Calculations on antipolar orthorhombic Hf₀.₅Zr₀.₅O₂ (space group Pbca) in which lanthanum substitutes for 12.5% of the cations and fluorine for 6.25% of the anions (no applied stress, one SQS realization with cell contents Hf₁₄Zr₁₄La₄O₆₀F₄) with DFT (LDA) (remark: not checked against measurements) yield a relative energy (polar Pca2_1 phase = 0) of -5.5 meV per formula unit. With ωB97M-V/SMD//B3LYP-D4 with no outer waters, we obtain for the [MoF(OH)₃(H₂O)₂]⁻ anion in water (spin-3/2 octahedral complex) an IAO charge on Mo of 1.44 e, an IAO charge q(F) of the ligand atom of -0.71 e, a mean partial charge per coordinated hydroxide in the intrinsic atomic orbital basis of -0.67 e, a ⟨q_IAO⟩ of the H₂O ligands of 0.15 e, an IAO charge on the most positive H of 0.434 e and an unpaired spin population on the Mo atom of 2.78. With HISS, we obtain for N on O's site in amorphous In-Ga-Zn oxide (In:Ga:Zn = 10:1:1) (at an O site originally bonded to Ga at 1.86 Å, In at 2.18 Å, In at 2.24 Å, In at 2.28 Å) (remark: a learned potential made the glass; not checked against measurements, and a related check on crystals missed; one site in one model) a charge-state transition level (+/-) under the CBM of 1.33 eV and a charge-state transition level (+/-) referenced to the VBM of 1.69 eV. Calculations on a Cl atom (in BCl2; bonded to B; one of 2 alike) of the adsorbed product of the step N-H* + BCl3 → N-BCl2* + HCl on β-Si₃N₄(0001) (6.0 NH₂/nm², 6.0 NH/nm²) (at a coverage of 0.67/nm²) with r2SCAN ΔSCF on r2SCAN+rVV10 geometries (remark: its lab check passed, but had no case like this; the product may have lower forms) yield a BE(Cl 2p3/2) relative to E_vac of the surface prior to adsorption (single-line experimental calibration) of 204.18 eV. With PBEsol ΔSCF on r2SCAN+rVV10 geometries, we obtain for an N atom (bonded to 2 C and Si, and to Ir of the surface) of intact adsorbed SiMe3(NMe2) on pristine Ir(111) (at a coverage of 0.98/nm²) (remark: not checked against measurements) a N 1s core-level shift vs. N bound to 2 C and Si in gas-phase DMATMS after adding the work function of the adsorbate-free surface of 0.96 eV. With optB88-vdW//rev-vdW-DF2, we obtain for FeSi-type PdAl (remark: counts from a falsely ferromagnetic state of an element) an enthalpy of formation at 298 K (harmonic approximation) of -0.899 eV per atom. Calculations on Al(hfac)I2 adsorbed on Al-terminated θ-CuAl2(001) (hfac: hexafluoroacetylacetonate) with detailed balance with unit sticking on optB88-vdW//rev-vdW-DF2 (remark: the same calculation in rev-vdW-DF2 missed its lab check on binding energies; an adsorbate has partly split; some starts fell apart, so it may be short-lived) yield a log10 of the rate constant for desorption in s⁻¹ at 200 °C of -15.2, a log10 of the rate constant for desorption in s⁻¹ at 300 °C of -9.3 and a log10 of the rate constant for desorption in s⁻¹ at 400 °C of -5.1. Calculations on an O atom (bonded to 2 Ga and 1 Zn; 3.37 Å from the defect) at interstitial H (charge +1; as a hydroxyl; nearest metals In at 2.5 Å, In at 2.7 Å, Ga at 3.0 Å, In at 3.2 Å and In at 3.3 Å) in amorphous In-Ga-Zn oxide (In:Ga:Zn = 1:4:1) with DFT-r2SCAN (remark: such values missed their lab check; a learned potential made the glass; the sign means little, as η is near 1) yield a ¹⁷O QCC (C_Q) of 3.83 MHz and an EFG asymmetry parameter η of 0.97.